First-principles data

O vacancy with added H near the amorphous SiO2/amorphous InGaZnO4 interface (model 2), 3.4 Å into the amorphous InGaZnO4 from interface 2 by DFT-r2SCAN (remark: one site in one model; includes a wider rearrangement of the stack; a lower structure may be missing; the passivant doesn't stay bonded at the defect; not checked against measurements) → binding energy of H relative to a free H atom (positive if bound), charge state +2 before and after binding 3.11 eV